Simulation summary

At the r²SCAN's bands fitted to HSE06's (with spin-orbit coupling) level, Ge$_3$TeSe$_2$ (P3m1, trigonal) (temperature: 600, bands: hse06, carriers: electrons, doping: 19) shows an energy gap E$_g$ of the band structure used, at the HSE06+SOC level of 0.56 eV.
At the r²SCAN's bands fitted to HSE06's (with spin-orbit coupling) level, Se$_8$S (P2/c, monoclinic) (temperature: 600, bands: hse06, carriers: electrons, doping: 19) shows an energy gap E$_g$ of the band structure used, at the HSE06+SOC level of 1.55 eV.
According to r²SCAN's bands fitted to HSE06's (with spin-orbit coupling), KBiTe2 (R-3m) (temperature: 600, bands: hse06, carriers: holes, doping: 19) has an energy gap E$_g$ of the band structure used, at the HSE06+SOC level of 0.80 eV.
At the r²SCAN's bands fitted to HSE06's (with spin-orbit coupling) level, SbSe (Cmce) (temperature: 600, bands: hse06, carriers: electrons, doping: 19) shows an energy gap E$_g$ of the band structure used, at the HSE06+SOC level of 0.44 eV.
According to r²SCAN's bands fitted to HSE06's (with spin-orbit coupling), Ca₆PbN₂Se (Fm3̄m) (temperature: 600, bands: hse06, carriers: holes, doping: 19) has an energy gap E$_g$ of the band structure used, at the HSE06+SOC level of 0.63 eV.
At the r²SCAN's bands fitted to HSE06's (with spin-orbit coupling) level, Li5BaYCdBi2Sb2 (P3m1) (temperature: 600, bands: hse06, carriers: electrons, doping: 19) shows an energy gap E$_g$ of the band structure used, at the HSE06+SOC level of 0.18 eV.
At the r²SCAN's bands fitted to HSE06's (with spin-orbit coupling) level, sulvanite-type copper vanadium telluride (temperature: 300, bands: hse06, carriers: electrons, doping: 19) shows an energy gap E$_g$ of the band structure used, at the HSE06+SOC level of 1.00 eV.
At the r²SCAN's bands fitted to HSE06's (with spin-orbit coupling) level, HgZnTe2 (I-42d) shows an energy gap E$_g$ of the band structure used, at the HSE06+SOC level of 0.70 eV.
According to r²SCAN's bands fitted to HSE06's (with spin-orbit coupling), Ba$_3$Bi$_4$ (P2$_1$3, cubic) (temperature: 300, bands: hse06, carriers: holes, doping: 19) has an energy gap E$_g$ of the band structure used, at the HSE06+SOC level of 0.24 eV.
At the r²SCAN's bands fitted to HSE06's (with spin-orbit coupling) level, PaCoGe (Pnma, orthorhombic) shows an energy gap E$_g$ of the band structure used, at the HSE06+SOC level of 0.45 eV.
At the r²SCAN's bands fitted to HSE06's (with spin-orbit coupling) level, chalcopyrite ZnSiSb$_2$ (temperature: 600, bands: hse06, carriers: electrons, doping: 19) shows an energy gap E$_g$ of the band structure used, at the HSE06+SOC level of 1.02 eV.
At the r²SCAN's bands fitted to HSE06's (with spin-orbit coupling) level, CsCu3O2 (P-3m1) (temperature: 300, bands: hse06, carriers: holes, doping: 19) shows an energy gap E$_g$ of the band structure used, at the HSE06+SOC level of 2.76 eV.